First-principles data

| Compound | Space group | Functional | Result |
|---|---|---|---|
| GaZn2Au7 | C2/c, no. 15 | r2SCAN | orbital-resolved DOS at EF for Au 5d (eV⁻¹ per Au atom) 0.081; orbital-resolved DOS at EF for Zn 3d (eV⁻¹ per Zn atom) 0.006; orbital-resolved DOS at EF for Ga 4s (eV⁻¹ per Ga atom) 0.082; orbital-resolved DOS at EF for Ga 4p (eV⁻¹ per Ga atom) 0.44 |
| CrIr3 | Pmmn | r2SCAN | modulus of rigidity (G) 167 GPa; tensile modulus 421 GPa; Poisson coefficient 0.26; theoretical density 19 g/cm^3; bulk modulus B 297 GPa; A^U 0.17 |
| Ba6Rh2AsBr3 | C2/m | r²SCAN+rVV10 | mean Bader charge on barium atoms 1.25 e; mean Bader charge on rhodium atoms -1.60 e; mean Bader charge on arsenic atoms -1.78 e; mean Bader charge on bromine atoms -0.85 e |
| Fr2MgTe2 | Ibam | r²SCAN+rVV10 | volume 46 Å³ per atom |
| Ti3Cu4Al2 | P-3m1 | r2SCAN | maximum sphere-projected spin moment 0.72 μB |
| Ga3Au2Sc3 | Cmcm, no. 63 | r2SCAN | number of 4p electrons per gallium atom in filled states 2.7; gallium 4p band centre (filled states only, Fermi level at zero) -2.76 eV |
| In2Zn | I4/mcm, no. 140 | r2SCAN | unscreened Drude plasma frequency ħω_p 8.94 eV; lowest unscreened intraband plasma energy over electric-field directions 8.87 eV; lowest plasmon energy 11.33 eV; quasi-static Q_LSPR (−ε1/ε2) at 633 nm 2.4; solar absorptance of an opaque sample 10 %; daylight transmittance of a 10 nm film 13 % |
| UCs3S4 | Cmmm, no. 65 | HSE06 | theoretical energy band gap 2.2 eV |
| ZnIr | C2/m, no. 12 | r2SCAN | worst-axis ρ0λ 29.8 ×10⁻¹⁶ Ω m² |
| delafossite CrPdO2 | - | r²SCAN+U | net magnetic moment μ 0.0 Bohr magnetons per atom |
| Zn2AuSc3 | P4/mmm, no. 123 | r2SCAN | theoretical Eg (with SOC) 0.00 eV |
| Ba8AsN2 | C2/m | r²SCAN+rVV10 | number of 2p electrons per nitrogen atom in filled states 4.7; nitrogen 2p band centre (filled states only, Fermi level at zero) -2.07 eV |